La2Mn2O3S2 [I4/mmm], on the lattice of La2Fe2O3S2 | WC | net magnetic moment: 1.0 μB per atom
Cu<sub>2</sub>CoHfSe<sub>4</sub> [I-42m, No. 121] | LDA | net magnetic moment: 0.0 μB per atom
FePdNi [I4mm] | LDA | net magnetic moment: 1.2 μB per atom
CrCo<sub>2</sub>Al [Fm-3m, No. 225], +2% biaxial strain in the (001) plane, other dimensions held | r²SCAN | net magnetic moment: 0.8 μB per atom [expt.: unstrained CrCo2Al (Fm-3m): saturation moment per atom = 0.325 μB (low temperature compared to Tc, SQUID magnetometry)]
Cs<sub>2</sub>SrMnBr<sub>6</sub> [Fm-3m, No. 225] | LDA+U+SOC | net magnetic moment: 0.5 μB per atom
Ba2TiMnO6 [Fm-3m] | HISS (remark: not the ground state) | net magnetic moment: 0.3 μB per atom
TiVMo<sub>2</sub>O<sub>6</sub> [R3, No. 146], +1.2% biaxial strain in the (0001) plane | HSE06 (remark: doubtful) | net magnetic moment: 0.3 μB per atom
ScMnAsO [P4/nmm], +1% biaxial strain in the (001) plane | PBEsol+SOC | net magnetic moment: 0.5 μB per atom